First-principles data

Cu3Al (Pmmn), (001) surface by the study of adsorption in HSE06 (starting from r2SCAN's structures) -> S adsorption energy (HSE06) -1.128 eV